GeInPSi (Pmm2) was studied in r2SCAN+rVV10, where its net magnetic moment equals 0.0 μB/atom.

Within DFT (r2SCAN), Al3Mn2 (P4132) is found to have a net magnetic moment of 0.0 μB/atom.